Calculated properties

compound & functional & result \\
\hline
Si(111) terminated with 2/3 F and 1/3 H under −1.5% strain & VASP (PBE) & reaction energy for surface grafting -0.576 eV per site; depth of the valence band maximum below the vacuum level 5.92 eV; electron affinity χ$_s$ 5.49 eV \\
Br on Ge(111) at +1% strain & our DFT code (LDA) & reaction energy for surface grafting -0.652 eV per site \\
silicon (111) surface strained by −1.7% with CH$_3$ groups on two thirds of its sites and iodine on the rest & PBEsol & reaction energy for surface grafting -0.00119 eV per site \\
⅔ Br + ⅓ I on the Si face of 3C-SiC(111) at +3% strain & PBEsol & reaction energy for surface grafting 0.182 eV per site \\